DFT results

Task: estimate the HSE06 on r2SCAN geometries result for an O atom (bonded to 1 Ga and 2 Zn; 3.40 Å from the defect) at an O vacancy holding one H (charge -1; as H on metal; the missing O was bonded to 1 In and 2 Ga; nearest metals Ga at 1.6 Å, Ga at 1.8 Å, In at 2.3 Å, Zn at 3.2 Å and Zn at 3.2 Å) in amorphous InGaZnO4 of low density (4.75 g/cm³) (remark: such values missed their lab check; a learned potential made the glass; metals trap two of the electrons, and in HSE06 such forms are almost never as stable as charge +1).
Answer: ¹⁷O NMR quadrupolar coupling parameter C_Q 5.15 MHz